DFT results

Crystal	Symmetry	System	Theory	Remark	Result
La2NBi	P4/nmm, no. 129	-	MACE-MPA-0 (machine-learned potential)	-	volume 28 Å³/atom
Ba3P2O2Se6	P-3m1, no. 164	+0.75% isotropic strain within the (0001) plane	DD-RSH-CAM+SOC	-	calculated band gap 2.6 eV
LaCu	Cmcm, no. 63	-	r²SCAN	-	volume 25 Å³/atom
SrCa4CdSe6	C2/m, no. 12	-	r²SCAN	-	shortest distance from Se to its first shell of neighbours 2.819 Å; longest distance from Se to its first shell of neighbours 3.098 Å
WSi3C4	Amm2, no. 38	-	LDA	doubtful: it includes the strain energy of another functional's geometry	formation energy 0.2 eV/atom
Zr5Li	P4/mmm, no. 123	-	MS-PBEl	-	volume 22 Å³/atom
TiZrSn2As2	P4mm, no. 99	lattice parameters set to TiZrSn2Sb2 values	vdW-DF3-opt1	-	calculated band gap 0.0 eV
Ba2AlNbO6	Fm-3m, no. 225	external pressure of 6 GPa	r²SCAN	-	static dielectric constant 23